Calculated properties

DFT-r2SCAN predicts that the (02-21) surface of ZrTi2Mn3 (R3m) has a surface energy γ of 1.85 J/m2.